crystal & symmetry & system & theory & remark & formation enthalpy [eV] \\
\hline
ZrNbMoIr & F-43m & neutral point defect Nb_Zr, supercell size: 32 atoms, reference: pure elements & HSE & doubtful: it includes the strain energy of another functional's geometry & 0.73 \\
WMo₃S₄Te₄ & P-6m2 & neutral point defect V_S (next to 3 W), supercell size: 48 atoms, reference: pure elements & HSE & doubtful: it includes the strain energy of another functional's geometry & 3.98 \\